Task: estimate the binary-encounter-Bethe (BEB) theory on G0W0 levels//ωB97X-D3(BJ) result for gaseous LuMe2 (name: dimethyllutetium) (remark: not checked against measurements).
Answer: electron-impact ionization rate coefficient (Maxwellian electrons, kT = 2 eV) 1.2e-15 m³/s, electron-impact ionization rate coefficient (Maxwellian electrons, kT = 3 eV) 6e-15 m³/s, electron-impact ionization rate coefficient (Maxwellian electrons, kT = 5 eV) 2.7e-14 m³/s and electron-impact ionization rate coefficient (Maxwellian electrons, kT = 10 eV) 1.1e-13 m³/s

Q: What does binary-encounter-Bethe (BEB) theory on G0W0 levels//ωB97X-D3(BJ) give for gaseous WOBr3 (name: tribromooxotungsten) (remark: not checked against measurements)?
A: The electron-impact ionization rate coefficient (Maxwellian electrons, kT = 2 eV) is 5.6e-16 m³/s, the electron-impact ionization rate coefficient (Maxwellian electrons, kT = 3 eV) is 4.5e-15 m³/s, the electron-impact ionization rate coefficient (Maxwellian electrons, kT = 5 eV) is 2.9e-14 m³/s and the electron-impact ionization rate coefficient (Maxwellian electrons, kT = 10 eV) is 1.4e-13 m³/s.

Task: estimate the binary-encounter-Bethe (BEB) theory on G0W0 levels//ωB97X-D3(BJ) result for gaseous WO(NH2)2 (name: diamidooxotungsten) (remark: not checked against measurements).
Answer: electron-impact ionization rate coefficient (Maxwellian electrons, kT = 2 eV) 1.2e-15 m³/s, electron-impact ionization rate coefficient (Maxwellian electrons, kT = 3 eV) 5.7e-15 m³/s, electron-impact ionization rate coefficient (Maxwellian electrons, kT = 5 eV) 2.6e-14 m³/s and electron-impact ionization rate coefficient (Maxwellian electrons, kT = 10 eV) 1.1e-13 m³/s

Task: estimate the binary-encounter-Bethe (BEB) theory on G0W0 levels//ωB97X-D3(BJ) result for gaseous WH2Cl (name: chlorodihydridotungsten) (remark: not checked against measurements).
Answer: electron-impact ionization rate coefficient (Maxwellian electrons, kT = 2 eV) 4.6e-16 m³/s, electron-impact ionization rate coefficient (Maxwellian electrons, kT = 3 eV) 3.3e-15 m³/s, electron-impact ionization rate coefficient (Maxwellian electrons, kT = 5 eV) 1.9e-14 m³/s and electron-impact ionization rate coefficient (Maxwellian electrons, kT = 10 eV) 8.7e-14 m³/s